First-principles data

Compound & Space group & Case & Functional & Remark & Result \\
\hline
NbC$_{2}$ & P6/mmm & - & PBE & - & volume per atom 9.1 Å3/atom \\
WMoS$_{4}$ & P$\bar{3}$m1 & - & PBE & doubtful: it includes the strain energy of another functional's geometry & enthalpy of formation -0.88 eV per atom \\
Hf4SeS3Te4 & - & sheet, -1% biaxial strain in its plane & PBEsol & - & mean distance to the closest neighbouring atom 2.638 Å; out-of-plane distance between the outermost atoms 3.438 Å; minimum distance from Hf to its nearest neighbors 2.505 Å; maximum distance from Hf to its first-shell neighbors 2.873 Å \\
Ge$_{3}$Sb$_{2}$S$_{3}$Te$_{3}$ & Cm & biaxially strained by +1.5% in the (100) plane, cell otherwise fixed & PBEsol & - & elastic strain energy 2.639 meV atom⁻¹; average in-plane stress (tensile positive) 1.186 GPa \\